A Cl atom (bonded to Si; one of 2 alike) of intact adsorbed SiHCl3 on (2×1)-reconstructed Si(100) surface with one Si–NH2 and one Si–H per dimer, all Si–NH2 on the same side of the row (areal coverage of 0.85 per square nanometer) was studied in HSE06 ΔSCF on r2SCAN+rVV10 geometries (remark: not checked against measurements), where its Cl 2p3/2 binding energy shift relative to Cl bonded to Si in gas-phase SiHCl3 equals -2.79 eV.

the [NbOCl(OH)4]²⁻ anion in water (distorted octahedral coordination, spin singlet) was studied in ωB97M-V/SMD//B3LYP-D4 with no outer waters, where its highest occupied MO energy equals -9.345 eV, its orbital energy of the possibly diffuse LUMO equals 0.837 eV, its ΔG_solv (implicit solvent) equals -832.6 kJ mol⁻¹ and its dipole moment μ about the centre of mass equals 2.68 D.

An O atom (neighbours Ga at 1.81 Å (which has 4 O), Zn at 1.92 Å (4 O), In at 2.12 Å (5 O); 3.58 Å from the defect) at an O vacancy holding one H (charge -1; as H on metal; the missing O was bonded to 2 In and 1 Ga; nearest metals Ga at 1.8 Å, In at 2.2 Å, Zn at 2.7 Å, Ga at 3.0 Å and In at 3.2 Å) in low-density amorphous structure of InGaZnO4 at 4.75 grams per cubic centimetre was studied in LAK ΔSCF on r2SCAN geometries (remark: not checked against measurements; a learned potential made the glass; it may ionize in a larger cell; metals trap two of the electrons, and in HSE06 such forms are almost never as stable as charge +1; without the cell's charged background, about 0.2 eV higher per unit of positive charge), where its EB(O 1s) − ⟨EB(O 1s, defect-free film)⟩ equals -0.32 eV.

the gas-phase dissociation AlEtCl2 → AlEtCl + Cl was studied in PBE0-D3(BJ)//ωB97X-D3(BJ) (remark: not checked against measurements), where its bond dissociation energy D_0 equals 4.96 eV.

A Hf_Ba center in tetragonal BaTiO3 (chemical potentials referenced to the elemental phases) was studied in r2SCAN with HSE06 band edges (remark: the perfect host is probably unstable at 0 K; not checked against measurements), where its defect formation enthalpy with the Fermi energy at midgap equals -1.57 eV and its most stable charge state with the Fermi level at midgap equals 2 e.

Within r2SCAN+rVV10, a vacuum-separated HfO2 (001) slab containing 6 cation planes and constructed from the non-centrosymmetric orthorhombic structure (space group Pca2_1) (c-axis polarization, per 26 Å² cell: 1 extra NH2⁻ on the positive side, 1 extra H⁺ on the negative side) (remark: not checked against measurements) is found to have an effective coordination number in cation layer 1, counted from the positively polarized surface of 5.5, an effective coordination number in cation layer 2, counted from the positively polarized surface of 6.8, an effective coordination number in cation layer 3, counted from the positively polarized surface of 6.8, an effective coordination number in cation layer 4, counted from the positively polarized surface of 6.8, an effective coordination number in cation layer 5, counted from the positively polarized surface of 6.7 and an effective coordination number in cation layer 6, counted from the positively polarized surface of 5.8.

Within HSE06 ΔSCF on r2SCAN geometries, a Ga atom (with a share of the trapped electrons; neighbours O at 1.90, 1.95 and 2.02 Å; nearest metal Ga at 2.48 Å; 2.84 Å from the defect) at interstitial H (charge -1; as a hydroxyl; nearest metals Ga at 2.5 Å, Ga at 2.6 Å, Ga at 2.6 Å, Ga at 2.7 Å and Ga at 2.8 Å) in amorphous Ga-Zn-O with Ga:Zn = 5:1 (remark: not checked against measurements; a learned potential made the glass; metals trap two of the electrons, and in HSE06 such forms are almost never as stable as charge +1; without the cell's charged background, about 0.2 eV higher per unit of positive charge) is found to have an EB(Ga 2p) − ⟨EB(Ga 2p, defect-free film)⟩ of -0.63 eV.

Within r2SCAN+rVV10, a C atom (in C10H25HfN2O; bonded to 3 H and N; C-N 1.45 Å) of the adsorbed product of the step O-Hf(NEtMe)3* + tBuOH → O-Hf(NEtMe)2(OtBu)* + HNEtMe (earlier: Hf(NEtMe)4 binds at O-H and loses NEtMe as HNEtMe) on α-cristobalite SiO2(101) with 4.9 single silanols per nm² (coverage 0.61 per nm²) (remark: the product may have lower forms) is found to have a shortest C–H bond of 1.09 Å, a max. C-H bond distance of 1.10 Å and a height relative to the topmost heavy atom of the surface before adsorption of 2.8 Å.

The reaction Si-C + H2 → Si-H + H-C of one molecule with one Si-C bond in hydrogen-free a-SiOC containing 9 at.% carbon (Si42C10O64 cell) (at one 1.92 Å bond picked as typical, with the attacked Si bonded to 2 O and 2 C, and the leaving C to 4 Si at angles of 100°, 110° and 113° to the bond, in the product) was studied in r2SCAN+rVV10 (remark: the glass is a bond-switching model), where its net atomic charge on the attacked Si (Bader) equals 3.02 e, its Bader charge q(C) of the leaving atom equals -2.02 e, its partial charge (Bader) on the attacking H of the molecule equals -0.69 e and its Bader charge on the transferred H atom equals 0.05 e.

Within DD-r2SCAN, a Mn_Al center in α-Al2O3 (ground-state configuration in each charge state) (remark: not checked against measurements) is found to have a relaxation volume for q = +1, EF at the VBM of 1.3 Å3 and a relaxation volume ΔV_rel of the +1 charge state, Fermi energy at the conduction band edge of 9.3 Å3.

Y on Al's site in wurtzite AlN [P63mc] (charge 0, atom: N with 4 Al at 1.92 to 1.95 Å and 1 Y at 2.92 Å, 2.9 Å from the defect) was studied in HSE06 ΔSCF on r2SCAN geometries (remark: such values missed their lab check), where its N 1s binding energy shift with respect to the pristine bulk equals 0.32 eV.

Within r2SCAN+rVV10, pentakis(dimethylamido)tantalum adsorbed on bare Co(0001) (0.84 nm² cell) (remark: crowded by its periodic images) is found to have a change in the cell's dipole moment on adsorption (positive if its positive end points outward) of 0.70 e Å, a work function change ΔΦ on adsorption of -1.50 eV, a ΔZPE for adsorption of -0.06 eV and a harmonic adsorption entropy at 250 °C and 1 bar of -205 J/(mol K).

Niobium replacing molybdenum at the pure screw (1/2)⟨111⟩ dislocation in Mo [Im-3m, No. 229] (Burgers vector b = 1/2⟨111⟩, ξ = ⟨111⟩, linear defect density of 1 per 8.1 Å) was studied in DFT (PBEsol) (remark: the same calculation in r2SCAN missed its lab check in other metals; only the best place tried, as it's hardly bound or is repelled), where its Eb to the dislocation, positive if attractive equals 0.00 eV.

Within HSE06 hybrid DFT, an O dangling bond with one Ge back-bond near the GeO2/Ge(001) interface (model 2) (4.3 Å into the a-GeO2 from interface 2) (remark: one site in one model) is found to have a net spin moment, q = -1 of 0.00 Bohr magnetons, a nearest-neighbor distance of the O atom, to Ge, charge state -1 of 1.729 Å and a Q(O) from IAO analysis, charge state -1 of -0.86 e.

An O atom (bonded to 3 In; 3.01 Å from the defect) at an O vacancy holding one H (charge -1; as H on metal; the missing O was bonded to 3 In and 1 Zn; nearest metals Zn at 1.6 Å, In at 2.1 Å, In at 2.2 Å, In at 3.6 Å and In at 3.7 Å) in a-In–Ga–Zn–O with cation ratio In:Ga:Zn = 4:1:1 was studied in r2SCAN meta-GGA (remark: not checked against measurements; a learned potential made the glass; it may ionize in a larger cell; metals trap two of the electrons, and in HSE06 such forms are almost never as stable as charge +1; includes a lasting rearrangement of the glass; without the cell's charged background, about 0.2 eV higher per unit of positive charge; with the core hole its sign may differ), where its initial-state O 1s core-level shift (CLS) from the mean O binding energy in the defect-free film equals -0.53 eV and its O 1s binding energy shift in the initial-state approximation, relative to the same atom without the defect equals 0.26 eV.

C2H4 adsorbed at the Si-terminated (011) face of MnP-structured RhSi, with axes b < a < c was studied in optB88-vdW//rev-vdW-DF2 (remark: the same calculation in rev-vdW-DF2 missed its lab check on binding energies), where its Gibbs free energy change on adsorption (harmonic) at 200 °C and 10 Pa equals 0.19 eV, its Gibbs free energy change on adsorption (harmonic) at 300 °C and 10 Pa equals 0.45 eV and its Gibbs free energy change on adsorption (harmonic) at 400 °C and 10 Pa equals 0.70 eV.